Computed values

With DD-RSH-CAM, we obtain for monoclinic Ba2Nb2O7 (space group C2/m) (uniaxially strained by -1.5% along [010]) a calculated band-gap energy of 7.69 eV.